Computed values

Compound & Symmetry & Theory & Result \\
\hline
ScNi3C & Pm-3m & r2SCAN meta-GGA & unscreened intraband plasma energy 3.48 eV; lowest plasmon energy 10.35 eV; fraction of incident sunlight absorbed by an opaque specimen 52 %; visible transmittance T_vis at a film thickness of 10 nm 33 %; avg. Im ε_inter for λ from 800 to 2500 nm 24 \\
tetragonal AgCsCl3 & I4/mmm & r2SCAN+rVV10 & unscreened intraband plasma energy 2.18 eV; minimum principal-axis bare plasma energy ħω_p,min 1.71 eV; lowest plasmon energy 2.17 eV; spectral width of the transmission window above the plasmon 0.00 eV; plasmonic figure of merit −ε′/ε″ at 633 nm 0.44; fraction of incident sunlight absorbed by an opaque specimen 60 % \\
cubic AlCoFeSi & F-43m & r2SCAN meta-GGA & unscreened intraband plasma energy 3.35 eV; lowest plasmon energy 23.13 eV; fraction of incident sunlight absorbed by an opaque specimen 51 %; visible transmittance T_vis at a film thickness of 10 nm 26 %; avg. Im ε_inter for λ from 800 to 2500 nm 23 \\
monoclinic SnGaY2 & P21/m & r2SCAN meta-GGA & unscreened intraband plasma energy 3.35 eV; minimum principal-axis bare plasma energy ħω_p,min 2.06 eV; lowest plasmon energy 13.53 eV; fraction of incident sunlight absorbed by an opaque specimen 53 %; visible transmittance T_vis at a film thickness of 10 nm 32 %; width of the hyperbolic frequency range 0.00 eV \\
orthorhombic Sc4BaS6 & Cmcm & r2SCAN meta-GGA & unscreened intraband plasma energy 2.52 eV; minimum principal-axis bare plasma energy ħω_p,min 1.14 eV; lowest plasmon energy 1.45 eV; spectral width of the transmission window above the plasmon 0.00 eV; fraction of incident sunlight absorbed by an opaque specimen 69 %; visible transmittance T_vis at a film thickness of 10 nm 84 % \\
trigonal Cu2GeS3 & P31m & r2SCAN meta-GGA & unscreened intraband plasma energy 1.19 eV; minimum principal-axis bare plasma energy ħω_p,min 1.01 eV; lowest plasmon energy 19.27 eV; fraction of incident sunlight absorbed by an opaque specimen 70 %; visible transmittance T_vis at a film thickness of 10 nm 47 %; width of the hyperbolic frequency range 0.00 eV \\
tetragonal Rh2YB2C & I4/mmm & r2SCAN meta-GGA & unscreened intraband plasma energy 4.70 eV; minimum principal-axis bare plasma energy ħω_p,min 4.37 eV; lowest plasmon energy 14.46 eV; fraction of incident sunlight absorbed by an opaque specimen 45 %; visible transmittance T_vis at a film thickness of 10 nm 25 %; width of the hyperbolic frequency range 0.00 eV \\
orthorhombic Ir3Rh & Cmmm & r2SCAN meta-GGA & unscreened intraband plasma energy 9.95 eV; minimum principal-axis bare plasma energy ħω_p,min 9.86 eV; plasmonic figure of merit −ε′/ε″ at 633 nm 0.67; fraction of incident sunlight absorbed by an opaque specimen 19 %; visible transmittance T_vis at a film thickness of 10 nm 9 %; width of the hyperbolic frequency range 0.00 eV \\
orthorhombic ordered Mg0.5Cd0.5 & Pmma & r2SCAN meta-GGA & unscreened intraband plasma energy 6.85 eV; minimum principal-axis bare plasma energy ħω_p,min 6.20 eV; lowest plasmon energy 9.18 eV; plasmonic figure of merit −ε′/ε″ at 633 nm 1.5; fraction of incident sunlight absorbed by an opaque specimen 17 %; visible transmittance T_vis at a film thickness of 10 nm 15 % \\
tetragonal Zn3Zr4Hf & P4/mmm & r2SCAN meta-GGA & unscreened intraband plasma energy 3.06 eV; minimum principal-axis bare plasma energy ħω_p,min 1.37 eV; lowest plasmon energy 15.64 eV; fraction of incident sunlight absorbed by an opaque specimen 44 %; visible transmittance T_vis at a film thickness of 10 nm 21 %; width of the hyperbolic frequency range 0.00 eV \\
tetragonal NiMnCaP2 & I-4m2 & r2SCAN meta-GGA & unscreened intraband plasma energy 3.48 eV; minimum principal-axis bare plasma energy ħω_p,min 3.16 eV; lowest plasmon energy 17.23 eV; fraction of incident sunlight absorbed by an opaque specimen 54 %; visible transmittance T_vis at a film thickness of 10 nm 36 %; width of the hyperbolic frequency range 0.00 eV \\
Ca3NiCu8 & R-3m & r2SCAN meta-GGA & unscreened intraband plasma energy 4.79 eV; minimum principal-axis bare plasma energy ħω_p,min 4.40 eV; lowest plasmon energy 8.38 eV; plasmonic figure of merit −ε′/ε″ at 633 nm 0.82; fraction of incident sunlight absorbed by an opaque specimen 30 %; visible transmittance T_vis at a film thickness of 10 nm 37 % \\
YRhGa & Pnma & r2SCAN meta-GGA & unscreened intraband plasma energy 3.74 eV; minimum principal-axis bare plasma energy ħω_p,min 1.97 eV; lowest plasmon energy 14.21 eV; plasmonic figure of merit −ε′/ε″ at 633 nm 0.04; fraction of incident sunlight absorbed by an opaque specimen 40 %; visible transmittance T_vis at a film thickness of 10 nm 27 % \\
orthorhombic Al8Zn3Ir2 & Cmmm & r2SCAN meta-GGA & unscreened intraband plasma energy 5.32 eV; minimum principal-axis bare plasma energy ħω_p,min 4.59 eV; lowest plasmon energy 16.75 eV; plasmonic figure of merit −ε′/ε″ at 633 nm 0.04; fraction of incident sunlight absorbed by an opaque specimen 36 %; visible transmittance T_vis at a film thickness of 10 nm 28 % \\
orthorhombic Sn2Ga2Ca3 & Immm & r2SCAN meta-GGA & unscreened intraband plasma energy 2.71 eV; minimum principal-axis bare plasma energy ħω_p,min 1.45 eV; lowest plasmon energy 1.02 eV; spectral width of the transmission window above the plasmon 0.00 eV; fraction of incident sunlight absorbed by an opaque specimen 55 %; visible transmittance T_vis at a film thickness of 10 nm 23 % \\
orthorhombic In4PtPdNa2 & Amm2 & r2SCAN meta-GGA & unscreened intraband plasma energy 5.20 eV; minimum principal-axis bare plasma energy ħω_p,min 3.79 eV; lowest plasmon energy 11.26 eV; plasmonic figure of merit −ε′/ε″ at 633 nm 0.69; fraction of incident sunlight absorbed by an opaque specimen 33 %; visible transmittance T_vis at a film thickness of 10 nm 31 % \\
TiPd2Cu & Pmmn & r2SCAN meta-GGA & unscreened intraband plasma energy 4.43 eV; minimum principal-axis bare plasma energy ħω_p,min 3.45 eV; lowest plasmon energy 9.68 eV; fraction of incident sunlight absorbed by an opaque specimen 43 %; visible transmittance T_vis at a film thickness of 10 nm 17 %; width of the hyperbolic frequency range 0.00 eV \\
AgAu6Al2 & Amm2 & r2SCAN meta-GGA & unscreened intraband plasma energy 5.60 eV; minimum principal-axis bare plasma energy ħω_p,min 5.35 eV; plasmonic figure of merit −ε′/ε″ at 633 nm 0.99; fraction of incident sunlight absorbed by an opaque specimen 27 %; visible transmittance T_vis at a film thickness of 10 nm 25 %; width of the hyperbolic frequency range 0.00 eV \\
tetragonal In2Pd2Sr & I4/mmm & r2SCAN meta-GGA & unscreened intraband plasma energy 4.97 eV; minimum principal-axis bare plasma energy ħω_p,min 1.96 eV; lowest plasmon energy 10.56 eV; plasmonic figure of merit −ε′/ε″ at 633 nm 1.7; fraction of incident sunlight absorbed by an opaque specimen 28 %; visible transmittance T_vis at a film thickness of 10 nm 49 % \\
CaMgPdGe2 & I-4m2 & r2SCAN meta-GGA & unscreened intraband plasma energy 4.41 eV; minimum principal-axis bare plasma energy ħω_p,min 4.09 eV; lowest plasmon energy 14.42 eV; fraction of incident sunlight absorbed by an opaque specimen 48 %; visible transmittance T_vis at a film thickness of 10 nm 33 %; width of the hyperbolic frequency range 0.00 eV \\
orthorhombic AlAgMg2 & Amm2 & r2SCAN meta-GGA & unscreened intraband plasma energy 6.60 eV; minimum principal-axis bare plasma energy ħω_p,min 5.46 eV; lowest plasmon energy 11.20 eV; plasmonic figure of merit −ε′/ε″ at 633 nm 0.84; fraction of incident sunlight absorbed by an opaque specimen 23 %; visible transmittance T_vis at a film thickness of 10 nm 15 % \\
orthorhombic Pt5BaSi2 & Immm & r2SCAN meta-GGA & unscreened intraband plasma energy 4.01 eV; minimum principal-axis bare plasma energy ħω_p,min 2.95 eV; lowest plasmon energy 14.93 eV; plasmonic figure of merit −ε′/ε″ at 633 nm 0.15; fraction of incident sunlight absorbed by an opaque specimen 42 %; visible transmittance T_vis at a film thickness of 10 nm 26 % \\
ScZrIrPd & F-43m & r2SCAN meta-GGA & unscreened intraband plasma energy 4.79 eV; lowest plasmon energy 12.43 eV; plasmonic figure of merit −ε′/ε″ at 633 nm 0.49; fraction of incident sunlight absorbed by an opaque specimen 42 %; visible transmittance T_vis at a film thickness of 10 nm 45 %; avg. Im ε_inter for λ from 800 to 2500 nm 35 \\
orthorhombic In6PdRhBa2 & Immm & r2SCAN meta-GGA & unscreened intraband plasma energy 2.62 eV; minimum principal-axis bare plasma energy ħω_p,min 2.56 eV; lowest plasmon energy 10.63 eV; plasmonic figure of merit −ε′/ε″ at 633 nm 0.25; fraction of incident sunlight absorbed by an opaque specimen 40 %; visible transmittance T_vis at a film thickness of 10 nm 22 % \\